formula	symmetry	functional	result
La<sub>3</sub>PS<sub>2</sub>	Immm, No. 71	SevenNet-l3i5 (machine-learned potential)	formation energy -2.03 eV/atom
BaTiN2	P4/nmm	r²SCAN	calculated band gap 1.00 eV